Computed values

HfN3Y2 in I4/mmm, tetragonal was studied in MACE-MPA-0 (machine-learned potential), where its heat of formation equals -1.76 eV per atom. Within optB86b-vdW, AsBa4Br4Cl in Immm, orthorhombic (remark: doubtful: it includes the strain energy of another functional's geometry) is found to have a heat of formation of -2.24 eV per atom. Within SCAN, CaSrSeTe in R3m is found to have a heat of formation of -2.08 eV per atom. Within HSE06+D3(BJ), HfMo2S8W in P-6m2, hexagonal is found to have a heat of formation of -1.13 eV per atom. Cu4Pd in I4/m, tetragonal was studied in RPA@r2SCAN, where its heat of formation equals -0.10 eV per atom. Within DFT-PBEsol, Sc3Si2 in P4/mbm, tetragonal is found to have a heat of formation of -0.79 eV per atom. SnTi2 in Cmmm, orthorhombic was studied in DFT-r2SCAN, where its heat of formation equals -0.33 eV per atom. chalcopyrite Sb2SiZn was studied in SevenNet-0+D3(BJ) (machine-learned potential), where its heat of formation equals 0.11 eV per atom. BaS3Sn in R-3c, rhombohedral was studied in vdW-DF-C09, where its heat of formation equals -1.33 eV per atom. CdHg4MgTe6 in P3m1, trigonal was studied in SevenNet-0 (machine-learned potential), where its heat of formation equals -0.35 eV per atom. AlCrCu2O4 in C2/m, monoclinic was studied in DFT-PBEsol, where its heat of formation equals -1.77 eV per atom. La5YAu4Ag2 in I4mm was studied in DFT-r2SCAN, where its heat of formation equals -0.66 eV per atom.